First-principles data

Calculations on Rb3LiCo2F9 (space group #2) with r2SCAN+U yield a formation energy of -2.72 eV atom⁻¹.
With DFT-r2SCAN, we obtain for HfZrTiNi2Pd2As4 (space group Pm) a formation energy of -0.81 eV atom⁻¹.
Calculations on BaCu(CO3)F2 (space group P63/m) with r2SCAN+U yield a formation energy of -2.39 eV atom⁻¹.
With r2SCAN+rVV10, we obtain for Ce$_2$Cs$_2$NpS$_6$ (space group C2/m) a formation energy of -2.05 eV atom⁻¹.
Calculations on C$_{10}$H$_{19}$Cl$_2$N$_5$O$_2$ (space group P2$_1$) with r2SCAN+rVV10 yield a formation energy of -0.36 eV atom⁻¹.
With r2SCAN+rVV10, we obtain for BaCl$_8$Li$_2$Tc (space group P$\bar{1}$) a formation energy of -1.86 eV atom⁻¹.
With DFT-r2SCAN, we obtain for η2-AlCu (space group C2/m) a formation energy of -0.24 eV atom⁻¹. Experimentally, it has a formation enthalpy of -9.8 kcal/mol (298 K).
Calculations on AlMg$_6$S$_8$ (space group Fm$\bar{3}$m) with DFT-r2SCAN yield a formation energy of -1.47 eV atom⁻¹.
Calculations on BiOS (space group I4/mmm) with r2SCAN+rVV10 yield a formation energy of -0.92 eV atom⁻¹.
With DFT-r2SCAN, we obtain for MnPt$_6$Sn (space group P4/mmm) a formation energy of -0.44 eV atom⁻¹.
Calculations on Ca8Mn3N8 (space group C2/m) with DFT-r2SCAN yield a formation energy of -0.99 eV atom⁻¹.
With DFT-r2SCAN, we obtain for Ge$_6$Mn$_7$Zr$_4$ (space group Im$\bar{3}$m) a formation energy of -0.46 eV atom⁻¹.
Calculations on BiCl$_6$KNa$_2$ (space group R3) with r2SCAN+rVV10 yield a formation energy of -1.82 eV atom⁻¹.
With DFT-r2SCAN, we obtain for BaMg$_2$Zn$_2$ (space group C2/m) a formation energy of -0.14 eV atom⁻¹.
Calculations on FeO$_6$Ra$_2$Sb (space group Fm$\bar{3}$m) with r2SCAN+U yield a formation energy of -2.31 eV atom⁻¹.
Calculations on AuPdPtZr (space group I$\bar{4}$m2) with DFT-r2SCAN yield a formation energy of -0.84 eV atom⁻¹.
Calculations on Ba2CeThN4 (space group P2/m) with DFT-r2SCAN yield a formation energy of -1.31 eV atom⁻¹.
Calculations on Cl$_9$SSb (space group R$\bar{3}$m) with r2SCAN+rVV10 yield a formation energy of -0.69 eV atom⁻¹.
Calculations on BaLa$_4$O$_8$Sr (space group Pmc2$_1$) with DFT-r2SCAN yield a formation energy of -3.43 eV atom⁻¹.
With DFT-r2SCAN, we obtain for HfO$_6$PbU (space group P$\bar{3}$1c) a formation energy of -2.97 eV atom⁻¹.
Calculations on NiO$_8$S$_2$ (space group R3) with r2SCAN+U yield a formation energy of -1.15 eV atom⁻¹.
With r2SCAN+rVV10, we obtain for KPaS$_4$Tl$_2$ (space group P2/m) a formation energy of -1.26 eV atom⁻¹.
With DFT-r2SCAN, we obtain for Zr4ReZn3 (space group P4/mmm) a formation energy of -0.34 eV atom⁻¹.
Calculations on Ba$_4$Sb$_4$Sn (space group P4$_2$/nmc) with r2SCAN+rVV10 yield a formation energy of -1.08 eV atom⁻¹.